[optB88-vdW] CsCl-type LaMg: formation energy = -0.1 eV atom⁻¹; vs experiment: formation enthalpy -24.3 kJ/mol (β-brass type, 292 K)
[r2SCAN] orthorhombic Tl3AsS4 in Pnma: formation energy = -0.4 eV atom⁻¹